Compound & Case & Theory & Remark & A$_{iso}$(⁶⁹Ga) [MHz] & b(⁶⁹Ga) (axial hf term, A∥ = a + 2b) [MHz] \\
\hline
GaN & Ge$_{\mathrm{Ga}}$-N$_{\mathrm{i}}$ pair, charge +1, spin 1/2, about C1 symmetry, nucleus: Ga with 4 N at 1.91 to 1.94 Å, 2.64 Å from the atom with the most spin & PBEsol on HSE06 geometries & the isotropic part lacks core polarization & 68.1 & 11.3 \\